| crystal | symmetry | system | theory | remark | result |
|---|---|---|---|---|---|
| (33-61) twin boundary in WC-type WC | - | - | DFT-r2SCAN | - | shortest C–C interatomic distance 2.40 Å; min. C-W interatomic distance, d_min 2.01 Å; shortest W–W interatomic distance 2.60 Å |
| BN | F-43m | Ti migration by the interstitial mechanism, path: the lowest for long-range travel, charge +2 | DFT-r2SCAN | a rival form or path lies close; not checked against measurements | activation energy for migration under hydrostatic strain, volume change -1.5% 1.168 eV; activation energy for migration under hydrostatic strain, volume change +1.5% 1.149 eV; lowest migration barrier over all orientations under -2% biaxial strain in the (001) plane 1.032 eV; lowest migration barrier over all orientations under +2% biaxial strain in the (001) plane 1.084 eV; Em under [110] uniaxial stress at -1% strain (most favourable orientation) 1.060 eV; Em under [110] uniaxial stress at +1% strain (most favourable orientation) 1.127 eV |
| low-density a-InGaZnO4 (ρ = 5.53 g/cm³) | - | O atom (bonded to 2 In, 1 Ga and 1 Zn; 3.47 Å from the defect) at an O vacancy holding one H (charge -1; as H on metal; the missing O was bonded to 2 In and 1 Zn; nearest metals Zn at 1.7 Å, In at 1.7 Å, In at 2.3 Å, Zn at 3.2 Å and In at 3.3 Å) | DFT-r2SCAN | such values missed their lab check; a learned potential made the glass; metals trap two of the electrons, and in HSE06 such forms are almost never as stable as charge +1 | C_Q (e²qQ/h) of ¹⁷O -3.11 MHz; ηQ 0.84 |
| clean (110) surface of molybdenum | - | C atom (bonded to H and 2 C, and to 3 Mo of the surface) of intact adsorbed CoCp2, surface concentration Γ = 0.89 nm⁻² | RPBE ΔSCF on r²SCAN+rVV10 geometries | its lab check passed, but had no case like this; partly dissociated, with a bond stretched by over 18% | BE(C 1s) relative to the Fermi edge with single-line experimental calibration 284.44 eV |
| unsupported (011) nanosheet comprising 8 cationic layers of m-ZrO2 (P21/c) | - | surface peroxide formed by adding 3 O to each face of the 38 Å² cell | r²SCAN+rVV10 | not checked against measurements; the k-mesh can miss a band edge | electron affinity E_vac − EC (bulk EC, avg. of both faces) 3.51 eV |
| AlZr | Cmcm, no. 63 | Zr_Al–Al_i complex, most stable configuration found | r²SCAN + dilute-defect thermodynamics with r²SCAN vibrations | not checked against measurements; uses lower magnetic states in which it wasn't relaxed | log₁₀ of the thermal-equilibrium defect concentration per lattice site at 400 °C at exact stoichiometry -25.5; log₁₀ of the thermal-equilibrium defect concentration per lattice site at 400 °C for an 0.2 at.% Al excess -29.2; log₁₀ of the thermal-equilibrium defect concentration per lattice site at 400 °C for an 0.2 at.% Zr excess -21.9 |
| the fcc Cu(111) / 4 atomic planes of bcc Nb(110) / fcc Cu(111) junction | - | listed from the bottom up, matched at 14:10:14 surface cells, strained by up to 2.1%, each crystal's close-packed rows turned from the last one's by 9° then 9°, the two leads aligned | r²SCAN + Landauer transport | this method missed its lab check on sharp joins of pure metals; an idealized interface | Sharvin-corrected specific resistance 1.07 fΩ m²; mean electron reflectivity 54.5 %; areal Landauer conductance 0.5079 ×10¹⁵ S/m² |
| H-terminated Si(111) (one H per surface Si atom) | - | etch step (*Si)GeHF2 + HF(g) + H2O(g) → *SiH + GeHF3(g) + H2O(g) (HF breaking the last Ge-Si back bond, with H2O as the proton's relay), lateral cell size: 1.15 nm² | transition-state theory on r²SCAN+rVV10 | this method missed its lab check on barriers | decadic logarithm of the barrier-crossing rate constant in s⁻¹ from the adsorbed state at 25 °C -15.9; decadic logarithm of the barrier-crossing rate constant in s⁻¹ from the adsorbed state at 250 °C -4.3; decadic logarithm of the barrier-crossing rate constant in s⁻¹ from the adsorbed state at 600 °C 1.8 |
| anatase TiO2 co-doped with 1 Ba and 2 Ta on Ti sites per 16 formula units | - | energetically preferred among sampled configurations, mechanically free, P1 structure | r²SCAN+rVV10 | not checked against measurements | min(a, b, c) 3.786 Å; middle lattice parameter 3.804 Å; largest of the lattice constants a, b and c 10.204 Å; V_cell/Z 36.72 Å³; maximum atomic displacement from ideal positions 0.90 Å |
| beta-gallium oxide | C2/m, no. 12 | point defect Ti_Ga, direction-averaged, octahedral Ga position, defect charge +1, N_defect = 1 x 10^20 cm^-3, carrier scattering of phonons omitted | HSE06 (partly with r²SCAN force constants) + T-matrix and Boltzmann transport | the same calculation in r2SCAN missed its lab check on dopants that give free carriers; the defect's scattering is probably a little low; the change in the bonds probably reaches beyond the atoms calculated; probably a little high, from the phonon mesh | reduction in lattice thermal conductivity at room temperature 4.0 %; defect contribution to the thermal resistivity at room temperature 2.6 m K/kW |
| H-transfer step from adsorbed CH3CHCH2 to the Cu(111) surface, CH3CHCH2* → CH2CHCH2* + H* | - | - | harmonic transition-state theory on rev-vdW-DF2 | this method missed its lab check on barriers | log₁₀ of the forward rate constant kf (s⁻¹) at 200 °C 3.1; log₁₀ of the forward rate constant kf (s⁻¹) at 300 °C 4.7; log₁₀ of the forward rate constant kf (s⁻¹) at 400 °C 5.8; log10 kb (s⁻¹ per site, unit coverages) at 300 °C 7.2; log10 of the reactive sticking probability at 300 °C -8.1 |
| sinoite (disilicon dinitride oxide) | - | Al_Si–Al_Si pair, charge -1, C1 symmetry, atom: the defect's Al, with 1 O and 3 N as neighbours | DFT-r2SCAN | - | single-atom spring constant k_max along the stiffest direction with all other atoms clamped 34.8 eV/Å²; middle eigenvalue of the on-site force-constant matrix with all other atoms held fixed 27.5 eV/Å²; on-site force constant along the softest direction (all other atoms fixed) 19.9 eV/Å² |
| Al adatom on a CrB-type HfAl(001) surface terminated by both Al and Hf atoms | - | surface reconstruction not considered | PBEsol + transition-state theory with r²SCAN vibrations | the same calculation in r2SCAN missed its lab check on pure metals' adatoms; this ideal face wouldn't be stable in equilibrium | log10 of the surface-defect hopping diffusivity in cm²/s at 300 °C, transverse to [100] -14.9 |
| wurtzite gallium nitride | P63mc, no. 186 | point defect Mg_Ga, charge 0, spin 1/2, about C1 symmetry, nucleus: Mg with 4 N at 2.03 to 2.05 Å, part of the defect, 2.05 Å from the atom with the most spin | r²SCAN on HSE06 geometries | may not be the lowest state of this charge; the cell is far too small for this state; the isotropic part lacks core polarization | isotropic hyperfine constant a(²⁵Mg) 1.30 MHz; b(²⁵Mg) = (A∥ − a)/2 -0.15 MHz |
| densified a-SiO2 | - | one NO molecule, at one supercell's bottleneck, ringed by 9 Si and 9 O atoms and centred 2.04 Å from the nearest atom of the empty host, with a closest N–O contact of 2.23 Å | r²SCAN+rVV10 | the glass is a bond-switching model; the search can miss sites where the gas takes an electron or reacts | length of the jump through the saddle point 4.5 Å; largest net atomic displacement in the glass network on barrier crossing 0.5 Å; diffusion barrier of that individual hop from its less stable site, with coarser settings 0.09 eV; ETS − E(deeper site) for that single hop at coarser settings 1.53 eV |
| reaction MoSCl(g) + e⁻ → MoCl⁺(g) + S(g) + 2e⁻ | - | - | r²SCAN-D4//ωB97X-D3(BJ) | not checked against measurements | Eth (thermochemical, 0 K) 12.83 eV |